complex of one oxygen vacancy and 2 hydrogen atoms near the a-Al₂O₃/a-In₃GaZn₂O₈ interface, 5.2 Å deep in a-Al₂O₃, measured from interface 1; r2SCAN meta-GGA (remark: one site in one model; shallow levels aren't counted; the passivant doesn't stay bonded at the defect); stable charge state at the a-In₃GaZn₂O₈ VBM 4 e; charge state of lowest formation energy at the conduction band minimum of amorphous In₃GaZn₂O₈ 2 e